At the HSEsol level, InAl$_{31}$Sb$_{16}$P$_{16}$ (space group C2) shows a computed E$_{gap}$ of 1.71 eV. Measurements on InGaO3 (β-Ga2O3 type, C2/m) find a band gap of 3.3 eV (approximate). At the HSE level, hexagonal InGaO$_3$ shows a computed E$_{gap}$ of 3.34 eV. Experiment gives In2O3 (R-3c) a band gap of 3.0 eV (corundum type, approximate). At the HSE level, rh-indium sesquioxide shows a computed E$_{gap}$ of 2.80 eV. According to HSE, Ca$_7$Zr$_4$VO$_{16}$ (calcium zirconium vanadium oxide) (space group Cm) has a computed E$_{gap}$ of 2.57 eV. According to r²SCAN, B2 LuZn (space group Pm$\bar{3}$m) has a computed E$_{gap}$ of 0.00 eV. At the r²SCAN level, the Pd-Au-Sn compound Pd$_2$AuSn$_2$ (space group P3m1) shows a computed E$_{gap}$ of 0.00 eV. At the optB86b-vdW level, CuSbTe (space group C2/m) shows a computed E$_{gap}$ of 0.00 eV. According to HSE, Rb$_2$K$_2$OBr$_2$ (space group I4/mmm) has a computed E$_{gap}$ of 2.14 eV. At the HSE level, Gd$_{16}$Bi$_{15}$SbO$_{48}$ (space group R3) shows a computed E$_{gap}$ of 3.83 eV. According to DD-RSH-CAM with spin-orbit coupling, scheelite-type strontium molybdate(VI) (space group I4$_1$/a) has a computed E$_{gap}$ of 7.01 eV. According to HSE, yttrium metaborate (YB$_3$O$_6$) (space group Ibam) has a computed E$_{gap}$ of 6.93 eV. At the DD-r2SCANH with spin-orbit coupling level, Tl$_2$TeS$_4$ (space group P2$_1$/c) shows a computed E$_{gap}$ of 1.50 eV. According to HSE, Zr$_2$N (zirconium nitride) (space group P4$_2$/mnm) has a computed E$_{gap}$ of 0.00 eV. According to G0W0 with spin-orbit coupling, Ga4GeSb2Te (space group I-42m) has a computed E$_{gap}$ of 0.61 eV. According to r2SCAN+rVV10, Ag2C6H3O4SBr·H2O (space group P21/c) has a computed E$_{gap}$ of 2.76 eV. According to HSE, Sr$_2$GaN (strontium gallium nitride) (space group Pnma) has a computed E$_{gap}$ of 0.00 eV.